Task: estimate the DFT-HSE06 result for Cs$_3$CdH$_5$ (space group I4/mcm, #140).
Answer: calculated band gap 3.63 eV

Task: estimate the DFT-HSE06 result for SmDyCF2 (space group P3m1) (remark: 4f levels left out).
Answer: calculated band gap 1.80 eV

Task: estimate the DFT-HSE06 result for C2H2N8O3Pb (space group C2/c).
Answer: calculated band gap 4.22 eV

Task: estimate the DFT-r2SCAN result for Sr$_2$Pd$_{12}$Si$_7$ (space group P$\bar{6}$, #174).
Answer: calculated band gap 0.00 eV

Task: estimate the DFT-HSE06 result for Na4Y3InO8 (space group R-3m).
Answer: calculated band gap 4.48 eV

Task: estimate the DFT-HSE06 result for CmSiS$_3$ (space group P2$_1$/c, #14).
Answer: calculated band gap 3.00 eV

Task: estimate the DFT-HSE06 result for Tl2CuICl3 (space group Immm).
Answer: calculated band gap 0.00 eV

Q: What does DFT-HSE06 give for Tl2UTe3O12 (space group R-3m, #166)?
A: The calculated band gap is 0.00 eV.

Task: estimate the DFT-HSE06 result for KAlVBr$_6$ (space group P$\bar{3}$1c, #163).
Answer: calculated band gap 3.61 eV

Q: What does DFT-r2SCAN give for Sc$_3$Ni$_7$P$_4$ (space group C2/m, #12)?
A: The calculated band gap is 0.00 eV.

Q: What does DFT-HSE06 give for Na$_2$UTiO$_6$ (space group R3, #146)?
A: The calculated band gap is 4.05 eV.

Task: estimate the DFT-HSE06 result for Dy$_3$CoGaSe$_7$ (space group P6$_3$, #173) (remark: 4f levels left out).
Answer: calculated band gap 2.30 eV

Q: What does DFT-HSE06 give for CsAg$_2$F$_7$ (space group C2/c, #15)?
A: The calculated band gap is 3.04 eV.

Task: estimate the DFT-HSE06 result for HgInSCl (space group R3m).
Answer: calculated band gap 1.52 eV

Q: What does DFT-HSE06 give for Np$_3$S$_5$ (space group Pnma, #62)?
A: The calculated band gap is 1.15 eV.

Task: estimate the DFT-HSE06 result for Cs2MgF4 (space group I4/mmm).
Answer: calculated band gap 8.45 eV

Q: What does DFT-HSE06 give for K$_2$HgGeTe$_4$ (space group I$\bar{4}$2m, #121)?
A: The calculated band gap is 0.91 eV.

Q: What does DFT-r2SCAN give for Hf$_2$NbPd$_9$ (space group P4/mmm, #123)?
A: The calculated band gap is 0.00 eV.

Q: What does DFT-r2SCAN give for V$_6$Au$_2$CN (space group P4/mmm, #123)?
A: The calculated band gap is 0.00 eV.

Task: estimate the r2SCAN+rVV10 result for TlBiHgCl6 (space group P-31c).
Answer: calculated band gap 2.93 eV

Task: estimate the DFT-HSE06 result for Mg$_2$MnSc$_3$S$_8$ (space group C2/m, #12).
Answer: calculated band gap 0.85 eV

Task: estimate the DFT-HSE06 result for RbLuSe2 (space group P63/mmc).
Answer: calculated band gap 2.81 eV

Task: estimate the DFT-HSE06 result for TaAsO$_4$ (space group Pc, #7).
Answer: calculated band gap 3.91 eV

Q: What does DFT-HSE06 give for LiYMo2O8 (space group I-4)?
A: The calculated band gap is 4.62 eV.